First-principles data

r²SCAN gives AlN (wurtzite), In content 33.3% of cation sites ((0001) epitaxial film, biaxial strain of +1%, alloy modelled by one Al32In16N48 SQS, spatially uniform P reversal passing through hexagonal BN-like layers) (remark: not checked against measurements) a barrier height for polarization switching of 457.4 meV per formula unit, a total energy change on polarization reversal with the dopant configuration frozen of -0.1 meV per formula unit and a ferroelectric polarization Ps along c, half of the total reversal 2P_s of 120.9 μC/cm2.
r²SCAN+rVV10 predicts that Zn-Zr co-doped wurtzite GaN with 25% Zn and 25% Zr on the cation sites (unstressed, one Ga24Zn12Zr12N48 SQS, +P to −P along the lowest unconstrained path located, 48 f.u. switched) (remark: not checked against measurements) has a barrier height for polarization switching of 71.4 meV per formula unit.
LDA predicts that Mg-Hf co-doped wurtzite GaN with 25% Mg and 25% Hf on the cation sites (unstressed, one Ga24Mg12Hf12N48 SQS, +P to −P along the lowest unconstrained path located, 48 f.u. switched) (remark: not checked against measurements) has a barrier height for polarization switching of 67.1 meV per formula unit.
PBEsol predicts that Pca2₁ HfO2 with Gd on 3.12% and Ta on 3.12% of the cation sites (zero pressure, single Hf30GdTaO64 SQS realization, uniform (no nucleation or domain walls) switching via Pbcm with through-plane O displacement past the cations) (remark: not checked against measurements) has a barrier height for polarization switching of 163.1 meV per formula unit, a total energy change on polarization reversal with the dopant configuration frozen of 0.3 meV per formula unit and a ferroelectric polarization Ps along c, half of the total reversal 2P_s of 67.7 μC/cm2.
HSE06 on r²SCAN+rVV10 geometries gives AlN (wurtzite), In content 8.33% of cation sites ((0001) epitaxial film, biaxial strain of +3%, alloy modelled by one Al44In4N48 SQS, spatially uniform P reversal passing through hexagonal BN-like layers) (remark: not checked against measurements) a barrier height for polarization switching of 257.9 meV per formula unit.
HSE06 on r²SCAN+rVV10 geometries predicts that the polar Pca2₁ phase of HfO2 with 3.12 cat.% Ba and compensating vacancies on 1.56% of O sites ((111) film, 0% biaxial strain, Hf31BaO63 SQS cell, homogeneous polarization switching with polar and spacer layers interchanged) (remark: not checked against measurements; may be too low, as this method's own top may lie elsewhere; another path to the same state is lower) has a barrier height for polarization switching of 59.9 meV per formula unit.
HSE06 on r²SCAN+rVV10 geometries predicts that Ti-doped polar orthorhombic HfO2 (Pca2₁) with Ti on 6.25% of cation sites (uniform switching through the tetragonal structure, (111) film, ε_biax = -1%, one quasirandom Hf30Ti2O64 cell) (remark: not checked against measurements; the tetragonal structure is distorted) has a barrier height for polarization switching of 61.1 meV per formula unit.
PBEsol predicts that layer-ordered wurtzite AlN with La on 8.33% of cation sites, all in every second (0001) cation layer (zero stress, Al44La4N48 supercell, homogeneous polarization switching via the layered hexagonal phase) (remark: not checked against measurements) has a barrier height for polarization switching of 272.9 meV per formula unit, a total energy change on polarization reversal with the dopant configuration frozen of 0.0 meV per formula unit and a ferroelectric polarization Ps along c, half of the total reversal 2P_s of 127.4 μC/cm2.
PBEsol gives Al0.67Sc0.33N (wurtzite), La content 16.7% of cation sites ((0001) epitaxial film, biaxial strain of -2%, alloy modelled by one Al24Sc16La8N48 SQS, spatially uniform P reversal passing through hexagonal BN-like layers) (remark: not checked against measurements) a barrier height for polarization switching of 300.8 meV per formula unit, a total energy change on polarization reversal with the dopant configuration frozen of 0.1 meV per formula unit and a ferroelectric polarization Ps along c, half of the total reversal 2P_s of 106.0 μC/cm2.
r²SCAN predicts that Pca2₁ ZrO2 with Gd on 3.12% and Ta on 3.12% of the cation sites (all stresses relaxed to zero, one SQS model Zr30GdTaO64, homogeneous (not domain-wall) switching with polar and spacer layers swapped) (remark: not checked against measurements; another path to the same state is lower) has a barrier height for polarization switching of 70.8 meV per formula unit.
LDA gives ZnO (wurtzite), Mg content 66.7% of cation sites ((0001) film, equibiaxial strain -1%, one SQS realization (Mg32Zn16O48), lowest unconstrained path found for polarization switching in 48 f.u.) (remark: not checked against measurements) a barrier height for polarization switching of 63.4 meV per formula unit.
r²SCAN predicts that cation–anion codoped Pca2₁ HfO2 (Al on 12.5% of cation sites, F on 6.25% of anion sites) (unstressed, one Hf28Al4O60F4 SQS, +P to −P along the lowest unconstrained path located, 32 f.u. switched) (remark: not checked against measurements; a more distorted form of the stress-free polar phase is lower) has a barrier height for polarization switching of 32.6 meV per formula unit.
r²SCAN gives polar orthorhombic (Pca21) HfO2 with Y on 12.5% of the cation sites and Ta on 12.5% of the cation sites (stress-free, one quasi-random Hf24Y4Ta4O64 cell, uniform polarization reversal with oxygen crossing the cation planes, through Pbcm) (remark: not checked against measurements) a barrier height for polarization switching of 161.1 meV per formula unit, a total energy change on polarization reversal with the dopant configuration frozen of 0.3 meV per formula unit and a ferroelectric polarization Ps along c, half of the total reversal 2P_s of 69.6 μC/cm2.
HSE06 on r²SCAN+rVV10 geometries gives La-doped wurtzite AlN with La on 25% of cation sites, filling adjacent (0001) planes one after another (zero stress, Al36La12N48 supercell, lowest-energy unconstrained polarization switching path found for 48 formula units) (remark: not checked against measurements; the path passes a structure below both polar states) a barrier height for polarization switching of 79.0 meV per formula unit.
PBEsol predicts that AlN (wurtzite), Er content 16.7% of cation sites (unstressed, one Al40Er8N48 SQS, +P to −P along the lowest unconstrained path located, 48 f.u. switched) (remark: not checked against measurements) has a barrier height for polarization switching of 67.3 meV per formula unit.
r²SCAN+rVV10 gives Ti-doped polar orthorhombic ZrO2 (Pca2₁) with Ti on 6.25% of cation sites ((001) film, +3% biaxial strain, Zr30Ti2O64 SQS cell, homogeneous polarization switching with polar and spacer layers interchanged) (remark: not checked against measurements; the path passes a structure below both polar states) a barrier height for polarization switching of 0.3 meV per formula unit.